Calculated properties

amorphous InGaZnO4 (cooled at 270 K/ps), Zn atom (bonded to 6 O; 3.84 Å from the defect) at an O vacancy holding two H (charge 0; as two H on metals; the missing O was bonded to 1 In, 1 Ga and 2 Zn; nearest metals Ga at 1.8 Å, Zn at 2.0 Å, In at 2.2 Å, Zn at 2.3 Å and In at 3.6 Å) / LAK on r²SCAN geometries (remark: such values missed their lab check; a learned potential made the glass) / ⁶⁷Zn C_Q: -15.4 MHz
a-InGaZnO (In:Ga:Zn = 1:1:4), Zn atom (bonded to 4 O at 1.88 to 2.04 Å), defect-free, melt-quenched sample 4 / r²SCAN with semicore states (remark: such values missed their lab check; a learned potential made the glass) / ⁶⁷Zn C_Q: 24.7 MHz
amorphous InZnO_x (In/Zn = 1/5), Zn atom (bonded to 4 O; 3.49 Å from the defect) at interstitial H (charge +1; as a hydroxyl; nearest metals Zn at 2.5 Å, Zn at 2.5 Å, Zn at 2.5 Å, Zn at 2.6 Å and Zn at 2.7 Å) / LAK on r²SCAN geometries (remark: such values missed their lab check; a learned potential made the glass) / ⁶⁷Zn C_Q: -20.4 MHz
amorphous In-Zn oxide (In:Zn = 1:3), Zn atom (bonded to 4 O; 3.58 Å from the defect) at an O vacancy holding two H (charge 0; as two H on metals; the missing O was bonded to 1 In and 3 Zn; nearest metals Zn at 2.1 Å, Zn at 2.1 Å, Zn at 2.3 Å, In at 2.3 Å and Zn at 3.2 Å) / LAK on r²SCAN geometries (remark: such values missed their lab check; a learned potential made the glass) / ⁶⁷Zn C_Q: 22.9 MHz